With PET-MAD-S 1.6 (machine-learned potential), we obtain for AgScAu2Si2 (space group Amm2) a highest Γ-point phonon frequency of the simulation cell of 360.2 cm-1.

With DFT-r2SCAN, we obtain for Cs3RbAu2HCl (space group Pm) a highest Γ-point phonon frequency of the simulation cell of 473.6 cm-1 and a formation energy referenced to the P2/m phases of Cs4Au2HCl and Rb4Au2HCl of 5.223 meV/atom.

With DFT-r2SCAN, we obtain for Sr2AsI (space group R-3m) a highest Γ-point phonon frequency of the simulation cell of 163.7 cm-1.

With MACE-MPA-0 (machine-learned potential), we obtain for Sc6TeO12 (space group R-3) a highest Γ-point phonon frequency of the simulation cell of 690.7 cm-1.

Calculations on Zr2N2Se (space group C2/m) with DFT-HSE06 yield a highest Γ-point phonon frequency of the simulation cell of 682.6 cm-1.

With PET-MAD-S 1.6 (machine-learned potential), we obtain for BaHfP2 (space group C2/m) a highest Γ-point phonon frequency of the simulation cell of 329.1 cm-1.

Calculations on Cd4Zn2Se3STe2 (space group C2) with DFT-HSE06 yield a highest Γ-point phonon frequency of the simulation cell of 259.9 cm-1 and a formation energy referenced to the Imm2 phases of Cd2ZnS2Te and Cd2ZnSe2Te of 1.616 meV/atom.

Calculations on KLi2AsS4 (space group I-42m) with DFT-PBEsol yield a highest Γ-point phonon frequency of the simulation cell of 406.1 cm-1, a Voigt–Reuss–Hill shear modulus of 15.98 GPa, a Young's modulus (Voigt–Reuss–Hill average) of 40.58 GPa, an elastic constant C11 of 58.04 GPa, an elastic constant C12 of 26.55 GPa and an elastic constant C13 of 18.79 GPa.